At the PBEsol on r²SCAN geometries level, Rh diffusion by exchange with a vacancy in cubic wolfram (W) [Pm-3n] (W-site substitutional–vacancy pair, vacancy also on the W site) (remark: the same calculation in r2SCAN missed its lab check on differences between solutes) shows an activation energy for diffusion including vacancy formation, thermal equilibrium vacancies of 6.72 eV and a Q at fixed vacancy concentration of 2.96 eV.
According to optB86b-vdW on r²SCAN geometries, Os migration by the vacancy mechanism in Ni2Al3 [P-3m1] (on Al's site, paired with a vacancy of Al, rich limits set by the pure elements or spontaneous vacancies, ignoring other compounds) (remark: the same calculation in r2SCAN missed its lab check; diffusion in real samples may be far faster) has an activation energy of diffusion with equilibrium vacancies, Ni-rich of 3.03 eV and an activation energy of diffusion with equilibrium vacancies, Al-rich of 4.06 eV.